DFT results

HSE06 run on Ca2Sn2AsP (space group P4mm), (110) surface, 11.8 Å film finished: DOS within ~0.2 eV of E_F = 0.215 states/eV per atom
PBEsol run on Ti3TaC2N2 (space group R-3m) finished: DOS within ~0.2 eV of E_F = 0.352 states/eV per atom, Hill shear modulus = 207.9 GPa, Hill Young's modulus E_H = 506.4 GPa, elastic tensor component C11 = 570.0 GPa, elastic tensor component C12 = 156.1 GPa, elastic tensor component C13 = 176.4 GPa
HSE06 run on LaRu₂NiGa₄ (space group #166), (101̄0) surface, 6.0 Å thick film finished: DOS within ~0.2 eV of E_F = 0.390 states/eV per atom
PBEsol run on Sr3Pd2Sn3 (space group C2/m), (010) surface, 9.3 Å film finished: DOS within ~0.2 eV of E_F = 0.647 states/eV per atom
r2SCAN+rVV10 run on Ru₃Ir₂Ni (space group #156), (112̄0) surface, 6.7 Å thick film finished: DOS within ~0.2 eV of E_F = 1.420 states/eV per atom
PBEsol run on Ti₄VBi₂ (space group #140), (100) surface, 10.4 Å thick film finished: DOS within ~0.2 eV of E_F = 1.098 states/eV per atom
mBEEF run on YGa₆ (space group #125), (101) surface, 11.6 Å thick film (remark: doubtful) finished: DOS within ~0.2 eV of E_F = 0.296 states/eV per atom
PBEsol run on Pt₂Zn₄AlSi, thin (112̄0)-oriented layer, slab thickness of about 10 Å, indexed in the ordered cell, Pt atoms nearest the surface replaced with Pd (remark: doubtful) finished: DOS within ~0.2 eV of E_F = 0.318 states/eV per atom
r2SCAN run on Ir2Rh7 (space group P-31m), (11-20) surface, 7.0 Å film (remark: doubtful) finished: DOS within ~0.2 eV of E_F = 1.446 states/eV per atom
r2SCAN+SOC run on Mg₄La₂AuAg (space group #38) finished: DOS within ~0.2 eV of E_F = 0.598 states/eV per atom
r2SCAN run on Fe2Pt2Ni5 (space group C2/m), (001) surface, 12.5 Å film finished: DOS within ~0.2 eV of E_F = 0.852 states/eV per atom, spin polarisation near the Fermi level = -66.06 %, maximum site-projected spin moment = 3.288 μ_B
r2SCAN+SOC run on SrZn₂In (space group #160), (112̄0) surface, 8.8 Å thick film (remark: doubtful) finished: DOS within ~0.2 eV of E_F = 0.548 states/eV per atom
HSE06 run on RhNiZn₂ (space group #225), (110) surface, 4.1 Å thick film finished: DOS within ~0.2 eV of E_F = 0.264 states/eV per atom
vdW-DF3-opt1 run on Nb5Ge (space group Cmmm) finished: DOS within ~0.2 eV of E_F = 0.851 states/eV per atom
r2SCAN run on La₆In₂N (space group #225), (111) surface, 5.8 Å thick film finished: DOS within ~0.2 eV of E_F = 1.326 states/eV per atom
PBEsol run on NbMn₄P₂ (space group #136), (100) surface, 16.7 Å thick film (remark: doubtful) finished: DOS within ~0.2 eV of E_F = 0.838 states/eV per atom, spin polarisation near the Fermi level = -3.45 %, maximum site-projected spin moment = 3.185 μ_B